crystal	symmetry	theory	result
HgF (mercurous fluoride)	I4/mmm, tetragonal	hybrid DFT (HSE06)	calculated band gap 2.16 eV
Sn2Ir2RuTi2	R3m, rhombohedral	DFT (PBE)	atomic volume 17.5 Å^3/atom